DFT results

LDA predicts that CuVPCl (space group Fmm2) (remark: not the ground state) has a magnetization M of 0.00 μB/atom.
r2SCAN gives Zr2Fe3Ge (space group P63/mmc) (spins ferromagnetic) a magnetization M of 0.74 μB/atom.
r2SCAN gives La4TiV2O12 (space group P1) a magnetization M of 0.00 μB/atom.
PBEsol gives TaTi₃N₄ (space group Pmm2, #25) a magnetization M of 0.17 μB/atom.
PBEsol gives FeScO₃ (space group R32, #155) a magnetization M of 0.00 μB/atom.
r2SCAN gives Fe2SSe (space group P21/m) a magnetization M of 0.01 μB/atom.
rev-vdW-DF2 gives CuGe₂Zn₃O₆ (space group P4mm, #99) (on the lattice of CuGe2Sn3O6) a magnetization M of 0.01 μB/atom.
PBEsol gives full-Heusler MnFe₂Si a magnetization M of 0.75 μB/atom. When it is measured, the saturation moment per atom is 0.583 μB (L2_1).
LDA predicts that an isolated sheet of MnFeBr₄ (+2% uniaxial strain in its plane, at right angles to a shortest lattice vector) has a magnetization M of 1.50 μB/atom.
LDA predicts that CoBr₂ (space group P3̄m1, #164) (on the lattice of FeBr2) has a magnetization M of 1.00 μB/atom.
PBE gives an isolated sheet of HfVS₄ a magnetization M of 0.00 μB/atom.
rev-vdW-DF2 gives VNbTe₄ (space group P6̄m2, #187) (at 4 GPa) a magnetization M of 0.12 μB/atom.